First-principles data

| crystal | symmetry | theory | remark | enthalpy of mixing ΔH_mix from the R3 end members Bi2AlGaO6 and Y2AlGaO6 [meV atom⁻¹] |
|---|---|---|---|---|
| YBiAlGaO6 | #146 | PBE | doubtful: it includes the strain energy of another functional's geometry | 11.85 |